Task: estimate the PBE+D3(BJ) result for MgCdZn2O4 [P3m1] (+0.75% biaxial strain in the (0001) plane).
Answer: hole mass (harmonic mean over directions) 0.604 m_e